{"compound": "TcIn15Al16Sb31Se", "space_group": "Cm", "method": "r2SCAN+rVV10", "volumetric mass density [g/cm³]": 5.03, "energy above the convex hull of competing phases [meV atom⁻¹]": 64, "atomization energy per atom [eV atom⁻¹]": 3.24, "total DOS at the Fermi energy [per eV per atom]": 0.00}
{"compound": "silver lead gold oxide AgPbAuO2", "space_group": "C2/c", "method": "DFT-r2SCAN", "volumetric mass density [g/cm³]": 10.07, "energy above the convex hull of competing phases [meV atom⁻¹]": 25, "atomization energy per atom [eV atom⁻¹]": 3.54}